Computed values

We ran BEEF-vdW on the (100) surface plane of CoYSi (space group P4/nmm) (t_film = 9.8 Å) (remark: doubtful: it includes the strain energy of another functional's geometry) and found that its surface energy per unit area is 1.66 J/m2.
When PtSTe (space group Cm) is calculated with rVV10, the volume per atom is 24.2 A^3/atom.
When the (110) surface of Zr5Ru4Ni (space group P4/mmm) (9.1 Å film) is calculated with HSE12s, the calculated band-gap energy is 0.00 eV.
We ran r2SCAN on Au substituting for Ni in L12 Ni3Ge (space group Pm-3m) (4.17% Au) and found that its N(E) within ~0.4 eV of E_F is 0.588 states/eV per atom.
When InMn5Ti3 (space group Imm2) is calculated with WC (remark: doubtful: it includes the strain energy of another functional's geometry), the mixing energy relative to Ti8In and Mn8In in the I4/mmm structure is -139.6 meV atom⁻¹.
When Ga_{In}⁰ (next to 2 P and 2 Sb) in Ga3In2P2Sb3 (space group Cm) (30-atom host supercell, chemical potentials taken from the elemental phases) is calculated with r2SCAN+D3(BJ)+SOC, the E_f is 0.03 eV.
When the (010) surface plane of CrLaOSe2 (space group C2/m) (t_film = 5.8 Å) is calculated with r2SCAN, the E_vac − E_VBM is 3.48 eV.
When Cu9Ag2Ca (space group C2/m) is calculated with r2SCAN, the unit-cell parameter a is 8.572 Å, the b is 4.949 Å and the lattice parameter c is 8.426 Å.
When the (001) surface plane of Ta5Sb4 (space group I4/m) (t_film = 5.3 Å) is calculated with HSE06, the work function Φ is 4.59 eV.
When Se_{S} (site 1 of 3) in CdBa2S3 (space group Pnma) (1 out of 24) is calculated with HSE06, the calculated widest band gap in the vicinity of the Fermi level is 3.148 eV and the calculated energy gap between occupied and unoccupied states is 3.148 eV.
When the (101) surface plane of Cr2La3N6 (space group I4/mmm) (t_film = 7.5 Å) is calculated with PBEsol+DMFT, the maximum PM-phase persistent d-shell moment is 1.446 μB and the largest instantaneous d-electron local moment is 2.261 μB.
We ran r2SCAN+rVV10 on the (010) surface plane of In2RuMg (space group Cmcm) (t_film = 10.5 Å) and found that its work function Φ is 3.21 eV.